Relaxed structures from a DFT study of Al on Hf's site next to W on Hf's site in HfO2 (P21/c)

They can include metastable forms and reference structures, such as a clean host or a free molecule. Learned potentials proposed many of the starting structures, and made any amorphous part.

A periodic cell (AlHf46O96W, charge +1), relaxed in HSE06:
144
Lattice="-4.2463 10.3485 -5.2284 4.2463 10.3485 5.2284 11.134 -5.1742 -5.2284" pbc="T T T"
W 7.775 7.449 -8.92
O 6.164 6.722 -8.275
O 6.723 9.087 -7.717
O 6.656 4.174 -7.625
O 8.351 6.831 -7.164
O 8.534 1.708 -7.057
O 3.437 6.84 -7.075
Hf 5.16 2.861 -6.754
Hf -0.03 7.977 -6.753
Hf 5.143 7.955 -6.745
Hf 7.357 0.223 -6.301
Hf 2.218 5.394 -6.315
Hf 2.231 10.557 -6.315
Hf 7.337 10.562 -6.309
Al 7.388 5.203 -6.079
O 9.108 -0.88 -5.999
O 3.905 4.257 -5.997
O 9 4.292 -6.015
O 3.922 9.438 -5.997
O 9.031 9.432 -6.012
O -1.223 9.479 -5.971
O 5.871 6.4 -5.504
O 10.983 -3.858 -5.373
O 10.872 6.502 -5.361
O 10.889 11.675 -5.356
O 5.79 1.343 -5.347
O 10.911 1.299 -5.341
O 0.646 6.504 -5.345
O 0.629 11.668 -5.339
O 5.776 11.671 -5.333
O 6.31 3.855 -5.104
O 1.106 9.016 -5.098
O 6.232 8.989 -5.111
O 8.101 6.043 -4.515
O 2.995 6.086 -4.461
O 8.114 0.892 -4.436
O 2.954 11.234 -4.429
O 8.096 11.23 -4.435
O -2.222 11.341 -4.397
Hf 4.703 4.964 -4.175
Hf 9.803 -0.231 -4.103
Hf 9.787 4.953 -4.149
Hf -0.41 10.114 -4.123
Hf 4.676 10.128 -4.132
Hf 9.807 10.146 -4.133
Hf 9.801 15.324 -4.134
Hf 6.939 7.513 -3.762
Hf 6.914 2.369 -3.698
Hf 12.016 2.37 -3.695
Hf 1.782 7.534 -3.703
Hf 12.02 7.55 -3.707
Hf 1.765 12.717 -3.704
Hf 6.917 12.721 -3.687
Hf 12.044 12.738 -3.703
O 8.57 -1.645 -3.363
O 3.483 3.494 -3.396
O 8.616 3.475 -3.382
O 8.627 8.637 -3.417
O -1.654 8.689 -3.39
O 3.472 8.656 -3.388
O -1.831 13.754 -3.409
O 3.451 13.846 -3.389
O 8.643 13.825 -3.408
O 5.348 6.45 -2.789
O 5.337 1.259 -2.73
O 10.455 1.252 -2.716
O 0.204 6.44 -2.735
O 10.463 6.434 -2.738
O 0.157 11.606 -2.735
O 5.33 11.622 -2.729
O 10.478 11.66 -2.737
O 5.327 16.792 -2.725
O 5.788 -1.259 -2.485
O 0.664 3.919 -2.453
O 5.805 3.921 -2.499
O 10.941 3.908 -2.49
O 0.675 9.097 -2.502
O 5.808 9.104 -2.504
O 10.934 9.115 -2.492
O 0.535 14.239 -2.511
O 5.793 14.27 -2.492
O 7.665 6.854 -1.861
O 2.529 1.682 -1.829
O 7.658 1.692 -1.815
O 12.777 1.693 -1.822
O 2.538 6.851 -1.829
O 12.784 6.873 -1.831
O 2.496 12.059 -1.826
O 7.676 12.059 -1.828
O 2.51 17.22 -1.826
Hf -0.901 2.788 -1.535
Hf 4.238 2.799 -1.538
Hf 9.364 2.801 -1.513
Hf -0.923 8.002 -1.509
Hf 4.254 7.985 -1.543
Hf 9.358 7.978 -1.53
Hf -0.973 13.101 -1.511
Hf 4.222 13.157 -1.523
Hf 1.327 0.189 -1.153
Hf 1.351 5.41 -1.094
Hf 6.474 5.387 -1.104
Hf 11.583 5.389 -1.088
Hf 1.33 10.565 -1.09
Hf 6.476 10.581 -1.102
Hf 1.306 15.727 -1.096
O 3.022 4.256 -0.763
O 8.166 4.279 -0.775
O 13.314 4.301 -0.787
O 3.033 9.455 -0.798
O 8.169 9.454 -0.785
O 3.014 14.635 -0.783
O 4.872 6.471 -0.131
O 10.014 6.506 -0.118
O 4.889 11.678 -0.125
O 5.354 3.838 0.121
O 10.495 3.848 0.126
O 0.213 9.01 0.111
O 5.356 9.004 0.107
O 10.498 9.027 0.12
O 0.22 14.184 0.111
O 5.342 14.201 0.133
O 0.243 19.373 0.133
O 0.275 3.691 0.255
O 2.076 6.039 0.803
O 7.216 6.078 0.771
O 12.342 6.076 0.774
O 2.067 11.231 0.783
O 7.214 11.245 0.784
O 2.07 16.434 0.779
Hf 3.779 4.959 1.071
Hf 8.92 4.963 1.092
Hf 3.783 10.127 1.066
Hf 8.922 10.139 1.086
Hf 3.779 15.318 1.093
Hf 6.022 7.538 1.517
Hf 11.152 7.554 1.535
Hf 6.031 12.727 1.52
O 2.598 8.638 1.818
O 7.708 8.671 1.845
O 2.597 13.826 1.83
O 4.452 6.422 2.48
O 4.45 11.599 2.477
O 4.913 9.087 2.723
Hf 3.338 7.973 3.702

A periodic cell (AlHf46O96W, net moment 1 μB), relaxed in HSE06:
144
Lattice="-4.2463 10.3485 -5.2284 4.2463 10.3485 5.2284 11.134 -5.1742 -5.2284" pbc="T T T"
Hf 7.809 7.523 -8.974
O 6.228 6.448 -8.001
O 6.699 3.926 -7.734
O 6.685 9.106 -7.725
O 8.539 6.878 -7.06
O 8.54 1.694 -7.046
O 3.412 6.856 -7.049
Hf 5.125 2.806 -6.767
Hf 5.123 7.981 -6.756
Hf -0.039 8.006 -6.736
Hf 7.358 0.201 -6.313
Hf 2.206 5.384 -6.312
Hf 7.347 5.396 -6.322
Hf 2.212 10.562 -6.318
Hf 7.368 10.594 -6.338
O 9.055 -0.915 -6.004
O 3.908 4.261 -6
O 9.061 4.292 -6.015
O 3.916 9.449 -6.006
O -1.242 9.464 -5.998
O 9.059 9.478 -6.031
O 5.771 6.493 -5.354
O 5.779 11.683 -5.362
O 5.774 1.324 -5.349
O 10.907 1.327 -5.335
O 0.642 6.501 -5.343
O 10.938 6.506 -5.338
O 0.634 11.665 -5.347
O 10.905 11.707 -5.344
O 6.24 3.841 -5.109
O 1.11 9.014 -5.107
O 6.244 9.022 -5.106
O 8.1 11.251 -4.458
O 8.093 0.884 -4.435
O 2.953 6.043 -4.421
O 8.101 6.07 -4.45
O -2.151 11.203 -4.438
O 2.964 11.243 -4.445
Hf 9.846 15.323 -4.182
Hf 9.799 -0.23 -4.139
Hf 4.642 4.913 -4.123
Hf 9.799 4.957 -4.136
Hf -0.451 10.126 -4.138
Hf 4.675 10.135 -4.145
Hf 9.799 10.139 -4.141
Hf 6.887 2.365 -3.697
Hf 12.04 2.376 -3.7
Hf 1.768 7.539 -3.7
Hf 6.893 7.535 -3.705
Hf 12.036 7.558 -3.69
Hf 1.768 12.725 -3.71
Hf 6.916 12.737 -3.715
Hf 12.044 12.726 -3.706
O 8.599 -1.694 -3.386
O 3.42 3.421 -3.382
O 8.598 3.482 -3.4
O -1.618 8.631 -3.386
O 3.467 8.666 -3.378
O 8.597 8.655 -3.406
O -1.634 13.823 -3.412
O 3.475 13.825 -3.401
O 8.63 13.84 -3.412
O 5.345 11.611 -2.751
O 5.31 1.244 -2.729
O 10.482 1.276 -2.744
O 0.209 6.42 -2.725
O 5.313 6.417 -2.735
O 10.447 6.428 -2.733
O 0.205 11.612 -2.728
O 10.47 11.604 -2.734
O 5.326 16.777 -2.727
O 5.802 -1.261 -2.491
O 0.659 3.895 -2.495
O 5.746 3.884 -2.489
O 10.937 3.92 -2.5
O 0.697 9.09 -2.479
O 5.794 9.076 -2.473
O 10.921 9.082 -2.5
O 0.671 14.289 -2.497
O 5.802 14.265 -2.5
O 2.357 1.58 -1.803
O 7.653 1.69 -1.832
O 12.819 1.748 -1.85
O 2.514 6.883 -1.81
O 7.641 6.852 -1.833
O 12.754 6.878 -1.827
O 2.52 12.045 -1.827
O 7.669 12.039 -1.849
O 2.505 17.247 -1.82
Hf -0.876 2.748 -1.535
Hf 4.115 2.728 -1.531
Hf 9.354 2.807 -1.529
Hf -0.891 7.971 -1.518
Hf 4.22 7.969 -1.522
Hf 9.35 7.963 -1.532
Hf 4.229 13.147 -1.531
Hf -0.893 13.157 -1.53
Hf 1.318 5.375 -1.09
Hf 6.435 5.366 -1.092
Hf 11.587 5.392 -1.08
Hf 1.333 10.568 -1.087
Hf 6.477 10.574 -1.11
Hf 1.332 15.75 -1.08
Al 1.473 0.154 -0.863
O 3.018 4.271 -0.78
O 8.152 4.281 -0.785
O 13.297 4.281 -0.788
O 8.148 9.429 -0.784
O 3.035 14.637 -0.797
O 3.083 9.502 -0.714
O -0.126 1.252 -0.227
O 4.872 11.611 -0.156
O 4.894 6.522 -0.122
O 10.015 6.498 -0.111
O 0.234 3.826 0.121
O 5.338 3.839 0.119
O 10.481 3.853 0.115
O 0.253 9.022 0.127
O 10.484 9.01 0.116
O 5.338 14.145 0.116
O 0.229 14.202 0.118
O 0.319 19.391 0.095
O 5.282 9.065 0.179
O 2.1 6.087 0.782
O 7.19 6.07 0.793
O 12.369 6.083 0.773
O 2.145 11.223 0.793
O 7.219 11.231 0.754
O 2.094 16.418 0.783
Hf 3.799 4.969 1.09
Hf 8.905 4.968 1.092
Hf 8.919 10.127 1.082
W 3.796 10.152 1.099
Hf 3.791 15.289 1.09
Hf 11.146 7.538 1.536
Hf 6.027 7.574 1.542
Hf 5.958 12.619 1.543
O 7.734 8.649 1.829
O 2.692 8.734 1.802
O 2.551 13.872 1.839
O 4.183 11.681 2.253
O 4.454 6.482 2.493
O 4.909 9.288 2.736
Hf 3.433 8.054 3.717

A periodic cell (AlHf46O96W, charge -1, net moment 2 μB), relaxed in HSE06:
144
Lattice="-4.2463 10.3485 -5.2284 4.2463 10.3485 5.2284 11.134 -5.1742 -5.2284" pbc="T T T"
Hf 7.74 7.485 -8.907
O 6.046 6.59 -8.134
O 6.715 4.073 -7.66
O 6.68 9.113 -7.721
O 8.533 1.705 -7.052
O 8.407 6.756 -7.018
O 3.392 6.869 -7.044
Hf 5.152 7.917 -6.763
Hf -0.013 7.968 -6.756
Hf 5.187 2.87 -6.747
Hf 7.344 0.227 -6.309
Hf 2.226 5.388 -6.296
Hf 2.232 10.557 -6.31
Hf 7.331 10.559 -6.316
Al 7.487 5.285 -6.117
O 9.043 -0.888 -6.018
O 9.031 4.275 -6.001
O 9.031 9.444 -6.006
O -1.197 9.454 -6.026
O 3.931 9.451 -6.011
O 3.946 4.281 -5.948
O 10.917 -3.868 -5.395
O 5.831 6.403 -5.407
O 10.9 1.332 -5.341
O 5.779 1.361 -5.343
O 0.678 6.495 -5.335
O 10.899 6.486 -5.344
O 0.649 11.68 -5.348
O 5.777 11.667 -5.342
O 10.888 11.674 -5.345
O 6.334 3.895 -5.124
O 1.119 9.006 -5.107
O 6.242 8.977 -5.115
O 8.107 6.02 -4.461
O -2.156 11.227 -4.458
O 8.095 0.902 -4.443
O 3.037 6.054 -4.423
O 2.966 11.231 -4.428
O 8.093 11.235 -4.428
W 4.747 4.968 -4.205
Hf 9.793 -0.226 -4.129
Hf 9.804 4.947 -4.141
Hf -0.449 10.13 -4.147
Hf 4.681 10.119 -4.147
Hf 9.8 10.132 -4.136
Hf 9.815 15.348 -4.111
Hf 6.909 7.484 -3.752
Hf 6.903 2.392 -3.713
Hf 12.028 2.368 -3.696
Hf 1.795 7.53 -3.69
Hf 12.024 7.544 -3.706
Hf 1.763 12.718 -3.699
Hf 6.928 12.727 -3.68
Hf 12.033 12.752 -3.691
O 8.561 -1.653 -3.384
O 3.498 3.505 -3.41
O 8.627 3.461 -3.389
O -1.625 8.641 -3.407
O 8.613 8.626 -3.421
O 3.48 8.652 -3.394
O -1.681 13.787 -3.37
O 3.479 13.827 -3.403
O 8.63 13.852 -3.374
O 5.318 6.434 -2.757
O 5.337 1.268 -2.739
O 10.454 1.264 -2.727
O 0.207 6.425 -2.731
O 10.46 6.435 -2.732
O 0.193 11.592 -2.728
O 5.346 11.617 -2.736
O 10.465 11.646 -2.73
O 5.322 16.78 -2.726
O 5.8 3.957 -2.559
O 5.788 -1.252 -2.492
O 0.673 3.917 -2.495
O 10.94 3.913 -2.487
O 0.688 9.085 -2.494
O 5.807 9.096 -2.503
O 10.921 9.11 -2.496
O 0.642 14.237 -2.494
O 5.812 14.275 -2.485
O 2.542 1.705 -1.842
O 7.642 1.713 -1.816
O 12.776 1.695 -1.816
O 2.523 6.873 -1.809
O 7.645 6.868 -1.841
O 12.777 6.876 -1.827
O 2.525 12.047 -1.828
O 7.675 12.077 -1.811
O 2.52 17.209 -1.824
Hf 4.234 2.822 -1.555
Hf -0.889 2.801 -1.527
Hf 9.36 2.799 -1.519
Hf -0.907 7.997 -1.515
Hf 4.246 7.974 -1.532
Hf 9.35 7.978 -1.537
Hf -1.002 13.075 -1.521
Hf 4.232 13.154 -1.529
Hf 1.347 0.219 -1.105
Hf 1.327 5.385 -1.079
Hf 6.454 5.397 -1.099
Hf 11.589 5.392 -1.082
Hf 1.339 10.559 -1.091
Hf 6.476 10.581 -1.105
Hf 1.307 15.719 -1.089
O 3.025 4.267 -0.764
O 8.164 4.291 -0.792
O 13.292 4.287 -0.781
O 3.05 9.463 -0.79
O 8.176 9.471 -0.799
O 3.034 14.636 -0.787
O 4.886 6.496 -0.119
O 9.999 6.509 -0.123
O 4.899 11.684 -0.131
O 0.216 3.827 0.122
O 5.365 3.844 0.101
O 10.485 3.841 0.127
O 0.244 9.015 0.119
O 5.37 9.015 0.116
O 10.484 9.028 0.118
O 0.218 14.181 0.12
O 5.356 14.201 0.119
O 0.237 19.367 0.126
O 2.076 6.041 0.81
O 7.209 6.065 0.781
O 12.305 6.058 0.785
O 2.089 11.238 0.788
O 7.211 11.231 0.787
O 2.072 16.421 0.789
Hf 3.773 4.924 1.106
Hf 8.919 4.964 1.086
Hf 3.803 10.135 1.082
Hf 8.919 10.139 1.089
Hf 3.78 15.313 1.093
Hf 6.015 7.537 1.528
Hf 11.147 7.554 1.533
Hf 6.051 12.744 1.516
O 2.607 8.646 1.825
O 7.727 8.645 1.821
O 2.596 13.827 1.825
O 4.446 6.415 2.497
O 4.468 11.61 2.475
O 4.921 9.085 2.733
Hf 3.344 7.985 3.714

A periodic cell (AlHf46O96W, charge +1), relaxed in DD-r2SCAN (22% exact exchange):
144
Lattice="-4.2408 10.328 -5.2028 4.2408 10.328 5.2028 11.0645 -5.164 -5.2028" pbc="T T T"
W 7.707 7.435 -8.879
O 6.108 6.701 -8.224
O 6.681 9.064 -7.688
O 6.618 4.158 -7.6
O 8.282 6.815 -7.114
O 8.461 1.724 -7.005
O 3.39 6.844 -7.025
Hf 5.122 2.851 -6.72
Hf 5.101 7.936 -6.712
Hf -0.046 7.957 -6.719
Hf 7.304 0.219 -6.272
Hf 2.189 5.379 -6.283
Hf 2.201 10.533 -6.284
Hf 7.284 10.536 -6.278
Al 7.35 5.201 -6.06
O 9.062 -0.86 -5.987
O 3.883 4.265 -5.985
O 8.955 4.3 -5.999
O 3.901 9.438 -5.984
O 8.983 9.427 -5.997
O -1.22 9.475 -5.956
O 5.826 6.389 -5.474
O 10.913 -3.848 -5.34
O 5.742 1.342 -5.316
O 10.838 1.3 -5.309
O 0.623 6.493 -5.312
O 10.802 6.49 -5.327
O 0.607 11.648 -5.308
O 5.728 11.649 -5.301
O 10.815 11.655 -5.324
O 6.277 3.847 -5.088
O 1.094 8.997 -5.077
O 6.196 8.971 -5.092
O 8.042 6.018 -4.479
O 8.051 0.873 -4.399
O 2.959 6.057 -4.424
O 2.915 11.193 -4.39
O 8.033 11.188 -4.398
O -2.228 11.305 -4.364
Hf 4.676 4.957 -4.159
Hf 9.746 -0.226 -4.084
Hf 9.732 4.945 -4.128
Hf -0.416 10.097 -4.103
Hf 4.644 10.112 -4.111
Hf 9.751 10.128 -4.111
Hf 9.745 15.294 -4.115
Hf 6.87 2.37 -3.682
Hf 11.948 2.368 -3.676
Hf 1.763 7.521 -3.684
Hf 6.895 7.503 -3.744
Hf 11.951 7.537 -3.689
Hf 1.746 12.696 -3.684
Hf 6.874 12.698 -3.668
Hf 11.971 12.721 -3.681
O 8.533 -1.657 -3.362
O 3.472 3.472 -3.395
O 8.58 3.45 -3.381
O 3.461 8.621 -3.387
O 8.59 8.602 -3.415
O -1.642 8.657 -3.387
O -1.821 13.709 -3.4
O 3.439 13.8 -3.388
O 8.609 13.778 -3.409
O 5.311 6.434 -2.77
O 10.392 1.244 -2.697
O 5.299 1.255 -2.713
O 0.19 6.426 -2.715
O 10.401 6.417 -2.718
O 0.144 11.58 -2.716
O 5.293 11.596 -2.71
O 10.415 11.631 -2.717
O 5.289 16.756 -2.705
O 5.762 -1.256 -2.477
O 5.779 3.915 -2.493
O 10.889 3.9 -2.482
O 0.674 9.08 -2.494
O 5.783 9.085 -2.499
O 10.884 9.096 -2.484
O 0.534 14.209 -2.502
O 5.767 14.243 -2.484
O 0.663 3.913 -2.447
O 2.503 1.694 -1.808
O 7.605 1.707 -1.79
O 12.699 1.708 -1.795
O 2.51 6.852 -1.803
O 7.612 6.857 -1.836
O 12.705 6.878 -1.804
O 2.469 12.053 -1.799
O 7.625 12.051 -1.804
O 2.481 17.203 -1.801
Hf -0.896 2.779 -1.529
Hf 4.217 2.79 -1.531
Hf 9.318 2.791 -1.504
Hf -0.917 7.983 -1.501
Hf 4.234 7.963 -1.535
Hf 9.312 7.958 -1.522
Hf -0.972 13.068 -1.501
Hf 4.201 13.127 -1.515
Hf 1.32 0.186 -1.148
Hf 1.34 5.394 -1.086
Hf 6.439 5.373 -1.098
Hf 11.524 5.375 -1.083
Hf 1.322 10.539 -1.084
Hf 6.442 10.556 -1.096
Hf 1.296 15.692 -1.089
O 3.017 4.26 -0.771
O 8.14 4.288 -0.787
O 13.264 4.311 -0.802
O 3.033 9.453 -0.811
O 8.142 9.452 -0.797
O 3.011 14.625 -0.795
O 4.843 6.46 -0.125
O 9.962 6.494 -0.112
O 4.861 11.657 -0.119
O 5.337 3.829 0.116
O 10.454 3.838 0.122
O 0.224 8.99 0.107
O 5.341 8.984 0.1
O 10.456 9.007 0.115
O 0.227 14.154 0.106
O 5.325 14.173 0.128
O 0.253 19.335 0.125
O 0.284 3.682 0.245
O 2.054 6.005 0.818
O 7.173 6.047 0.784
O 12.275 6.047 0.787
O 2.05 11.19 0.796
O 7.171 11.206 0.795
O 2.05 16.386 0.793
Hf 3.765 4.949 1.069
Hf 8.884 4.956 1.087
Hf 3.773 10.11 1.061
Hf 8.886 10.122 1.081
Hf 3.766 15.292 1.089
Hf 5.997 7.526 1.509
Hf 11.102 7.542 1.528
Hf 6.007 12.706 1.512
O 2.607 8.6 1.791
O 7.691 8.636 1.821
O 2.605 13.781 1.804
O 4.432 6.406 2.474
O 4.431 11.575 2.471
O 4.907 9.071 2.703
Hf 3.338 7.954 3.684

A periodic cell (AlHf46O96W, net moment 1 μB), relaxed in DD-r2SCAN (22% exact exchange):
144
Lattice="-4.2408 10.328 -5.2028 4.2408 10.328 5.2028 11.0645 -5.164 -5.2028" pbc="T T T"
Hf 7.745 7.515 -8.928
O 6.169 6.436 -7.955
O 6.652 3.923 -7.702
O 6.64 9.091 -7.693
O 8.467 1.712 -6.995
O 3.364 6.861 -6.998
O 8.465 6.885 -7.007
Hf 5.084 2.8 -6.733
Hf -0.055 7.99 -6.702
Hf 5.083 7.963 -6.723
Hf 7.303 0.201 -6.282
Hf 2.177 5.372 -6.28
Hf 7.293 5.384 -6.291
Hf 2.183 10.541 -6.286
Hf 7.314 10.571 -6.306
O 9.008 -0.892 -5.989
O 3.885 4.271 -5.984
O 9.015 4.304 -6.001
O -1.241 9.463 -5.981
O 3.895 9.451 -5.992
O 9.014 9.48 -6.017
O 5.726 1.326 -5.317
O 10.834 1.329 -5.303
O 0.619 6.493 -5.311
O 5.721 6.484 -5.321
O 10.864 6.496 -5.306
O 0.611 11.646 -5.314
O 5.731 11.664 -5.329
O 10.832 11.689 -5.312
O 6.204 3.835 -5.089
O 1.099 8.998 -5.087
O 6.209 9.005 -5.088
O 8.029 0.867 -4.396
O 2.914 6.016 -4.382
O 8.037 6.042 -4.41
O -2.165 11.165 -4.398
O 2.927 11.205 -4.406
O 8.037 11.213 -4.419
Hf 9.791 15.299 -4.162
Hf 9.743 -0.222 -4.117
Hf 4.611 4.91 -4.102
Hf 9.743 4.953 -4.115
Hf -0.457 10.111 -4.115
Hf 4.644 10.121 -4.125
Hf 9.743 10.125 -4.12
Hf 6.843 2.367 -3.678
Hf 11.973 2.377 -3.681
Hf 1.749 7.53 -3.681
Hf 6.849 7.526 -3.686
Hf 11.966 7.549 -3.671
Hf 1.748 12.705 -3.692
Hf 6.872 12.718 -3.697
Hf 11.976 12.708 -3.689
O 8.562 -1.706 -3.384
O 3.406 3.402 -3.377
O 8.562 3.459 -3.399
O -1.604 8.597 -3.385
O 3.455 8.634 -3.377
O 8.561 8.622 -3.405
O -1.62 13.779 -3.411
O 3.463 13.781 -3.401
O 8.592 13.799 -3.411
O 5.272 1.243 -2.709
O 10.419 1.274 -2.724
O 0.196 6.407 -2.706
O 5.275 6.405 -2.715
O 10.385 6.416 -2.714
O 0.192 11.589 -2.708
O 5.307 11.589 -2.732
O 10.407 11.583 -2.715
O 5.286 16.746 -2.707
O 5.774 -1.254 -2.483
O 0.657 3.891 -2.486
O 5.719 3.881 -2.481
O 10.885 3.916 -2.491
O 0.695 9.077 -2.471
O 5.767 9.064 -2.468
O 10.868 9.069 -2.491
O 5.775 14.241 -2.491
O 0.669 14.263 -2.489
O 2.332 1.589 -1.777
O 7.6 1.707 -1.806
O 12.742 1.761 -1.824
O 2.486 6.89 -1.784
O 7.587 6.86 -1.807
O 12.677 6.884 -1.802
O 2.493 12.041 -1.801
O 7.615 12.036 -1.825
O 2.474 17.235 -1.795
Hf -0.873 2.743 -1.525
Hf 4.093 2.722 -1.521
Hf 9.308 2.801 -1.52
Hf 9.304 7.947 -1.523
Hf -0.887 7.955 -1.509
Hf 4.199 7.952 -1.515
Hf -0.89 13.13 -1.521
Hf 4.208 13.12 -1.523
Hf 1.309 5.364 -1.085
Hf 6.4 5.355 -1.086
Hf 11.528 5.38 -1.074
Hf 1.324 10.547 -1.081
Hf 6.441 10.552 -1.104
Hf 1.323 15.718 -1.076
Al 1.465 0.151 -0.853
O 3.015 4.281 -0.792
O 8.125 4.294 -0.797
O 13.242 4.292 -0.798
O 8.123 9.432 -0.796
O 3.035 14.63 -0.81
O 3.079 9.501 -0.725
O -0.13 1.254 -0.219
O 4.864 6.513 -0.115
O 9.961 6.489 -0.105
O 4.843 11.593 -0.15
O 0.241 3.82 0.116
O 5.32 3.832 0.114
O 10.438 3.847 0.11
O 0.261 9.005 0.123
O 10.441 8.994 0.112
O 5.32 14.118 0.112
O 0.237 14.174 0.113
O 0.33 19.357 0.087
O 5.267 9.047 0.168
O 7.146 6.043 0.807
O 2.082 6.059 0.795
O 12.301 6.057 0.786
O 2.129 11.191 0.803
O 7.176 11.196 0.765
O 2.075 16.371 0.795
Hf 3.787 4.965 1.086
Hf 8.867 4.964 1.088
W 3.785 10.136 1.092
Hf 8.882 10.114 1.077
Hf 3.779 15.266 1.085
Hf 11.096 7.529 1.529
Hf 6 7.567 1.536
Hf 5.935 12.6 1.538
O 7.715 8.618 1.805
O 2.695 8.701 1.78
O 2.558 13.832 1.816
O 4.168 11.653 2.253
O 4.435 6.467 2.486
O 4.902 9.268 2.715
Hf 3.429 8.036 3.699

A periodic cell (AlHf46O96W, charge -1, net moment 2 μB), relaxed in DD-r2SCAN (22% exact exchange):
144
Lattice="-4.2408 10.328 -5.2028 4.2408 10.328 5.2028 11.0645 -5.164 -5.2028" pbc="T T T"
Hf 7.677 7.474 -8.864
O 5.992 6.573 -8.088
O 6.634 9.095 -7.689
O 6.67 4.063 -7.632
O 8.459 1.722 -7.002
O 8.338 6.754 -6.969
O 3.347 6.874 -6.995
Hf 5.145 2.861 -6.716
Hf 5.11 7.901 -6.729
Hf -0.03 7.95 -6.723
Hf 7.29 0.224 -6.28
Hf 2.196 5.377 -6.267
Hf 2.203 10.534 -6.281
Hf 7.277 10.536 -6.286
Al 7.435 5.276 -6.083
O 8.998 -0.866 -6.007
O 8.981 4.283 -5.984
O 8.983 9.442 -5.993
O -1.193 9.455 -6.013
O 3.909 9.452 -5.998
O 3.919 4.286 -5.935
O 10.844 -3.857 -5.365
O 5.789 6.396 -5.379
O 10.827 1.332 -5.311
O 5.731 1.362 -5.313
O 0.652 6.485 -5.305
O 10.827 6.476 -5.313
O 5.729 11.648 -5.311
O 0.626 11.66 -5.318
O 10.814 11.655 -5.315
O 6.299 3.887 -5.106
O 1.108 8.988 -5.088
O 6.205 8.961 -5.095
O 8.032 0.883 -4.406
O 2.998 6.03 -4.39
O 8.045 5.993 -4.421
O -2.167 11.191 -4.424
O 2.928 11.191 -4.39
O 8.03 11.195 -4.391
W 4.715 4.96 -4.186
Hf 9.738 -0.221 -4.11
Hf 9.748 4.941 -4.12
Hf -0.455 10.115 -4.127
Hf 4.65 10.104 -4.126
Hf 9.745 10.117 -4.116
Hf 9.76 15.321 -4.093
Hf 6.861 2.391 -3.696
Hf 11.959 2.367 -3.679
Hf 1.775 7.52 -3.673
Hf 6.867 7.477 -3.734
Hf 11.955 7.533 -3.689
Hf 1.745 12.697 -3.682
Hf 6.884 12.706 -3.664
Hf 11.962 12.734 -3.672
O 8.523 -1.664 -3.384
O 8.591 3.436 -3.388
O 3.483 3.483 -3.408
O -1.613 8.608 -3.406
O 3.468 8.618 -3.394
O 8.578 8.593 -3.42
O -1.669 13.745 -3.367
O 3.467 13.782 -3.404
O 8.593 13.806 -3.376
O 5.3 1.264 -2.722
O 10.391 1.259 -2.709
O 0.193 6.412 -2.713
O 5.283 6.421 -2.742
O 10.397 6.421 -2.713
O 0.181 11.569 -2.71
O 5.307 11.593 -2.718
O 10.402 11.619 -2.713
O 5.285 16.745 -2.708
O 5.761 -1.247 -2.485
O 0.671 3.912 -2.488
O 10.888 3.908 -2.481
O 5.773 3.95 -2.548
O 0.686 9.07 -2.487
O 5.782 9.08 -2.497
O 10.871 9.093 -2.489
O 0.64 14.212 -2.486
O 5.785 14.249 -2.479
O 2.515 1.719 -1.82
O 7.588 1.73 -1.791
O 12.698 1.71 -1.792
O 2.497 6.875 -1.786
O 7.591 6.876 -1.814
O 12.699 6.882 -1.802
O 2.497 12.043 -1.803
O 7.623 12.07 -1.788
O 2.491 17.195 -1.799
Hf -0.885 2.793 -1.521
Hf 4.213 2.813 -1.546
Hf 9.314 2.792 -1.511
Hf -0.904 7.98 -1.507
Hf 4.226 7.956 -1.526
Hf 9.305 7.959 -1.528
Hf -0.998 13.048 -1.513
Hf 4.211 13.126 -1.521
Hf 1.338 0.216 -1.101
Hf 1.318 5.372 -1.074
Hf 6.421 5.384 -1.095
Hf 11.531 5.379 -1.077
Hf 1.33 10.536 -1.086
Hf 6.443 10.557 -1.101
Hf 1.299 15.687 -1.084
O 3.022 4.275 -0.774
O 8.138 4.302 -0.805
O 13.241 4.298 -0.796
O 3.049 9.462 -0.804
O 8.151 9.472 -0.813
O 3.031 14.627 -0.801
O 4.857 6.485 -0.115
O 9.947 6.499 -0.117
O 4.871 11.664 -0.126
O 0.225 3.818 0.116
O 5.348 3.835 0.096
O 10.443 3.833 0.12
O 0.252 8.997 0.112
O 5.354 8.996 0.108
O 10.443 9.009 0.111
O 0.226 14.152 0.114
O 5.338 14.172 0.113
O 0.246 19.328 0.117
O 2.057 6.013 0.821
O 7.166 6.034 0.793
O 12.239 6.029 0.796
O 2.071 11.198 0.8
O 7.167 11.192 0.798
O 2.052 16.373 0.802
Hf 3.762 4.919 1.101
Hf 8.883 4.958 1.081
Hf 3.792 10.118 1.076
Hf 8.883 10.124 1.083
Hf 3.767 15.287 1.087
Hf 5.991 7.526 1.519
Hf 11.098 7.543 1.525
Hf 6.025 12.722 1.507
O 2.615 8.611 1.798
O 7.711 8.61 1.794
O 2.604 13.782 1.797
O 4.427 6.402 2.489
O 4.448 11.587 2.467
O 4.914 9.07 2.712
Hf 3.344 7.966 3.694
